Calculated properties

Formula, Space group, experiment, Method, Calculated band-gap energy [eV]
ordered Sr0.5Ca0.5AlNbO5, Pc, -, r2SCAN meta-GGA, 3.8
SrSe3, Pca21, -, r2SCAN+rVV10, 0.7
BaMgAs2, Imm2, -, r2SCAN meta-GGA, 0.0
AgAl3As2Te2, P-4m2, -, r2SCAN+rVV10, 1.1
BiTaTeO6, Pna21, -, HSE06 hybrid DFT, 4.2
Ni6Si2B, P-62m, -, r2SCAN meta-GGA, 0.0
Si3(BO3)4, F-43c, -, r2SCAN+rVV10, 6.8
Cr5O12, P2_1/c, -, r2SCAN+U, 1.9
LiGa3Al6SnAs10, R3m, -, r2SCAN meta-GGA, 1.3
CuHg2GaTe4, I-42m, -, HSE06 hybrid DFT, 0.6
rock salt lead monoselenide, -, "band gap 0.27 eV (cubic, 300 K)", HSE06 hybrid DFT, 0.7
Li2CdSi, P6_3/mmc, -, HSE06 hybrid DFT, 0.0
Lu2O2(O2), P21/c, -, HSE06 hybrid DFT, 6.1
SrB2O4 (strontium metaborate), Pbcn, -, HSE06 hybrid DFT, 6.9
AlCl3 (aluminium trichloride), R-3c, -, GW (G₀W₀@r2SCAN), 6.2
Gd2Y2O4TeF2, I4/mmm, -, r2SCAN meta-GGA, 1.8